crystal & system & method & remark & result \\
\hline
O_i defect in amorphous In-Ga-Zn oxide, cation ratio In:Ga:Zn = 3:1:2 & site whose q = 0 optimized structure is a peroxide, cation distances 1.93 Å (Zn) and 2.44 Å (In) for one O, 2.27, 2.31 and 2.32 Å (all In) for the other, n-type limit with E$_F$ at the CBM, ½O$_2$ reservoir & HSE06 (relaxed in HSE06) & a learned potential made the glass; not checked against measurements, and a related check on crystals missed; one site in one model; includes a lasting rearrangement of the glass & formation energy (charge -2) -1.05 eV \\
V_O near the a-ZrO$_2$/a-Al$_2$O$_3$ interface & 0.6 Å into the amorphous ZrO$_2$ from interface 1, site bonded to 3 Zr, E$_F$ at the VBM of amorphous ZrO$_2$, vs. O$_2$ molecules & HSE & one site in one model; not checked against measurements & formation energy (charge 0) 5.70 eV \\
near-interface C interstitial in nitrided SiO$_2$/4H-SiC on the polar faces & 5.6 Å into the amorphous SiO2 from interface 2, the C face, (000-1), of 4H-SiC against nitrided SiO2, bonded to 2 O + 1 Si at charge +2, bonded to 1 O + 2 Si at charge -2, Fermi level at the VBM of 4H-SiC, against graphite & HSE & one site in one model; includes a wider rearrangement of the stack; not checked against measurements & formation energy (charge 0) 4.24 eV \\
cyclo[C(O)CCH$_2$CHCCCH$_2$CH$_2$](ads) on Ir(100) & - & optB88-vdW//rev-vdW-DF2 & the same calculation in rev-vdW-DF2 missed its lab check & formation energy (against H2O(g), CH4(g) and H2(g)) 6.73 eV \\
Si-terminated HfSi(210) slab with SiH$_3$ adsorbed (bulk axes b < c < a) & - & rev-vdW-DF2 & this method missed its lab check & formation energy (against SiH4(g) and H2(g)) -1.01 eV \\
interstitial O atom close to the interface of HfO$_2$/SiO$_2$ with Si$_{0.75}$Ge$_{0.25}$(001) pseudomorphically strained to Si & 0.9 Å into the amorphous SiO2 from interface 1, the upper (001) face of Si0.75Ge0.25 against SiO2, bonded to 2 Si at charge 0, bonded to 2 Si at charge -2, Fermi level at the VBM of Si0.75Ge0.25, against O2 molecules & r²SCAN & one site in one model; its rebonding leaves an atom further out short of a bond; the defect moves or rebonds away from this site; not converged with the cell's size; not checked against measurements & formation energy (charge 0) -1.74 eV; formation energy (charge -1) -1.31 eV \\
near-interface O interstitial in SiO$_2$/Si(110) & 5.7 Å into the amorphous SiO2 from interface 2, bonded to 1 H + 1 O at charge 0, bonded to 1 H + 1 Si at charge -2, Fermi level at the VBM of Si, against O2 molecules & HISS & one site in one model; not converged with the cell's size; not checked against measurements & formation energy (charge -2) 3.23 eV \\
V_O near the a-Y$_2$O$_3$/a-SiO$_2$ interface & 4.3 Å deep in a-SiO$_2$ from interface 1, bonded to 2 Si, for E$_F$ at the valence band edge of a-Y$_2$O$_3$ and O$_2$ molecules as the reservoir & r²SCAN & one site in one model; not checked against measurements & formation energy (charge +1) 5.69 eV; formation energy (charge 0) 5.63 eV \\
a Si vacancy near the interface of Al2O3 on Si(001) & 0.2 Å into the Si from interface 1, the upper (001) face of Si against Al2O3, at a site bonded to 2 O + 2 Si, Fermi level at the VBM of Si, against Si & r²SCAN & one site in one model; includes a wider rearrangement of the stack; not converged with the cell's size; not checked against measurements & formation energy (charge -1) 2.36 eV \\
substitutional Ga on an As site near the Al$_2$O$_3$/GaAs(001) interface with As-terminated GaAs & 9.4 Å into the GaAs from interface 2, the lower As-terminated (001) face of GaAs against Al2O3, at a site bonded to 4 Ga, Fermi level at the VBM of GaAs, against α-Ga and grey As & HSE & one site in one model; a hybrid's energy for a metal is a doubtful reference; not checked against measurements & formation energy (charge -2) 3.67 eV \\
a Si vacancy near the interface of pseudomorphic Ge on Si(001) & 0.7 Å into the Si from interface 1, at a site bonded to 2 Ge + 2 Si, Fermi level at the VBM of Ge, against Si & r²SCAN & one site in one model; a nearby site is lower; a lower state of another sort isn't counted; not checked against measurements & formation energy (charge 0) 3.12 eV; formation energy (charge -1) 2.84 eV; formation energy (charge -2) 2.78 eV \\
CH$_3$CHI adsorbed on CO-precovered Mo(110) with 10.7 CO per nm² & A = 1.12 nm² & r2SCAN+rVV10//rev-vdW-DF2 & the same calculation in rev-vdW-DF2 missed its lab check on clean surfaces; the layer rearranges into a higher form than its reference, and a lower one may exist; an adsorbed state may be short-lived & formation energy (against CH4(g), HI(g) and H2(g)) 2.20 eV \\
interstitial O near the interfaces of the Hf$_{0.5}$Zr$_{0.5}$O$_2$/SiO$_2$ stack on Si(001) & 0.9 Å into the amorphous SiO2 from interface 1, the upper (001) face of Si against SiO2, bonded to 2 Si at charge +1, bonded to 2 Si at charge -2, Fermi level at the VBM of Si, against O2 molecules & HSE & one site in one model; the defect moves or rebonds away from this site; not converged with the cell's size; its depth differs with its charge; not checked against measurements & formation energy (charge -2) -1.72 eV \\
silicon adatom on silicon-precovered rhodium (211) (3.7 × 10¹⁴ preadsorbed atoms/cm²) & A = 1.07 nm² & r2SCAN+rVV10//rev-vdW-DF2 & the same calculation in rev-vdW-DF2 missed its lab check on clean surfaces; the slab's lower magnetic state isn't used & formation energy (against SiH4(g) and H2(g)) -1.96 eV; change in adsorption energy from the clean surface (positive if weaker) 0.66 eV \\
O interstitial near the interface of SiO$_2$ and Si$_{0.75}$Ge$_{0.25}$(001) strained to Si & 1.9 Å into the amorphous SiO2 from interface 1, bonded to 1 Ge + 2 Si at charge +1, bonded to 2 Si at charge -2, Fermi level at the VBM of Si0.75Ge0.25, against O2 molecules & HISS & one site in one model; not converged with the cell's size; not checked against measurements & formation energy (charge -2) -0.51 eV \\
AlH(CH$_3$) adsorbed on Al-terminated Al$_3$Ta(110) precovered with 17.9 Ta per nm² & A = 1.4 nm² & rev-vdW-DF2 & this method missed its lab check on clean surfaces; an adsorbed state may be short-lived & formation energy (against Al(s) and CH4(g)) -1.77 eV; change in adsorption energy from the clean surface (positive if weaker) -1.81 eV \\
O vacancy near the interface of orthorhombic Hf$_{0.5}$Zr$_{0.5}$O$_2$(100) on amorphous Al$_2$O$_3$ & 4.2 Å into the amorphous Al2O3 from interface 1, at a site bonded to 3 Al, Fermi level at the VBM of orthorhombic Hf0.5Zr0.5O2, against O2 molecules & r²SCAN & one site in one model; not converged with the cell's size; a lower structure may be missing; not checked against measurements & formation energy (charge +2) 0.84 eV \\
TaH3(cyclo[CCHCHCHCH])Cp adsorbed on N-terminated ε-TaN(10-11) & - & optB88-vdW//rev-vdW-DF2 & the same calculation in rev-vdW-DF2 missed its lab check; an adsorbate's ring lies on the surface, and has nearly left its metal & formation energy (against Ta(s), CH4(g) and H2(g)) 5.74 eV \\
SiH$_2$CH$_3$ adsorbed on Si-terminated NbSi$_2$(10$\bar{1}$2) precovered with 16.3 F per nm² & A = 1.53 nm² & rev-vdW-DF2 & this method missed its lab check on clean surfaces; the surface itself rearranges; the layer rearranges into a higher form than its reference, and a lower one may exist; the layer has a lower arrangement that the search missed; may include a further rebuilding of the surface & formation energy (against CH4(g), SiH4(g) and H2(g)) 0.65 eV; change in adsorption energy from the clean surface (positive if weaker) 1.50 eV \\
near-interface O interstitial in HfO$_2$/Si(001) & 0.9 Å into the amorphous HfO2 from interface 2, the lower (001) face of Si against HfO2, bonded to 1 Hf + 1 Si at charge 0, bonded to 1 Hf + 1 Si at charge -2, Fermi level at the VBM of Si, against O2 molecules & HISS & one site in one model; not checked against measurements & formation energy (charge -2) 0.17 eV \\
zinc on the aluminum site near the interface of a-Al$_2$O$_3$ on a-InGa$_3$Zn$_2$O$_8$ & 5.2 Å into the amorphous Al2O3 from interface 1, at a site bonded to 6 O, Fermi level at the VBM of amorphous InGa3Zn2O8, against hcp Zn and fcc Al & HSE & one site in one model; a hybrid's energy for a metal is a doubtful reference; not checked against measurements & formation energy (charge 0) 6.38 eV; formation energy (charge -1) 7.76 eV \\
SiHCl2 adsorbed on Si-terminated CoSi2(111) precovered with 5.4 Co per nm² & 1.12 nm² cell & r2SCAN+rVV10//rev-vdW-DF2 & the same calculation in rev-vdW-DF2 missed its lab check on clean surfaces; may include the slab's own magnetism & formation energy (against HCl(g), SiH4(g) and H2(g)) -3.97 eV; change in adsorption energy from the clean surface (positive if weaker) -1.16 eV \\
oxygen vacancy (V_O) in amorphous indium tantalum oxide with In:Ta = 5:1 & average of 3 sites, O surrounded by 3 In + 1 Ta, Fermi level set to the CBM, referenced to ½O$_2$ & HSE & a learned potential made the glass; not checked against measurements; single trapped electrons weren't searched, and may be lower in hybrids & formation energy (charge +2) 2.05 eV \\
CCHCHCC adsorbate on Mo$_5$Si$_3$(110), Si-terminated & - & r2SCAN+rVV10//rev-vdW-DF2 & the same calculation in rev-vdW-DF2 missed its lab check & formation energy (against CH4(g) and H2(g)) 7.52 eV \\